Simulation summary

TiVO$_{4}$ (C222$_{1}$, No. 20), (1 1 0) surface, 13.8 Å slab by r2SCAN+D3(BJ) -> largest spin moment on one atom 1.265 μB
Ta$_{2}$Ti$_{2}$Cu$_{3}$ (P3m1, No. 156) by DFT-r2SCAN -> bulk modulus 168 GPa
La$_{3}$Y$_{2}$, (10-11) surface slab, thickness ≈ 9 Å, indexed as {733} in the underlying cubic cell by DFT-HSE06 -> work function 3.1 eV
ordered Sn$_{0.25}$Ge$_{0.625}$Si$_{0.125}$ (Pm, No. 6) by DFT-r2SCAN -> density of states within about 0.4 eV of the Fermi level 0.047 states/eV per atom